Calculated properties

Task: estimate the r2SCAN meta-GGA result for Mo4 Ta3 (space group C2/m, no. 12).
Answer: mean distance from the Ta site to its 14 nearest neighbours 2.972 Å